* PaNiRh2 [P4/mmm]: r2SCAN meta-GGA volume 16 Å³/atom